Simulation summary

Formula & Symmetry & System & Theory & Phonon thermal conductivity in the direction of highest conductivity at 300 K from HSE06 Boltzmann transport calculations [W/mK] & HSE06-BTE average κ$_{lat}$ at 300 K with no isotope scattering [W/mK] & HSE06-BTE ratio of four-phonon to total scattering for heat-conducting modes at T = 300 K [%] & κ-weighted median phonon MFP (HSE06, BTE, 300 K) [nm] & HSE06 lattice thermal conductivity in the a direction at 300 K from the phonon BTE [W/mK] & b-axis lattice thermal conductivity at 300 K (HSE06, phonon BTE) [W/mK] \\
\hline
monoclinic Cu$_{2}$ZnGeTeS$_{3}$ & Cm & temperature: 300 & DFT-HSE06 & 6.55 & 5.91 & 14.5 & 128.2 & 6.54 & 5.32 \\